Computed values

Ta₂Nb₅ (space group #166)
functional: PBEsol+DMFT
maximum PM-phase persistent d-shell moment: 0.149 Bohr magnetons
max. instantaneous d moment: 1.745 Bohr magnetons
m*/m_band: 1.087

Cu3GeTe4 (space group I-42m), neutral He interstitial, 32-atom cell
functional: DFT-PBEsol
N(E) within ~0.4 eV of EF: 0.397 states/eV per atom

Pd2AuIn2, (100) film, about 11 Å thick (on the ordered crystal's own axes)
functional: DFT-PBEsol
N(E) within ~0.2 eV of EF: 0.371 states/eV per atom

antiperovskite Sc3InN (space group Pm-3m)
functional: BLYP
N(E) within ~0.4 eV of EF: 0.476 states/eV per atom

K₅HBr₄(110) surface (space group #139), 13.0 Å film
functional: DFT-PBEsol
E_surf: 0.1 J m-2

Nb₅B₂As (space group #69), neutral B self-interstitial (Bᵢ), 32-atom cell, from the pure elements
functional: hybrid DFT (HSE06)
remark: doubtful: it includes the strain energy of another functional's geometry
defect formation enthalpy ΔHf: 2.4 eV

MnCoSi₂ (space group #12)
functional: DFT-PBEsol
mean atomic volume: 10 A^3/atom

YB6 (space group Pm-3m), Sn substituting for Y, 1 in 8
functional: hybrid DFT (HSE06)
ΔE_sub: 4.8 eV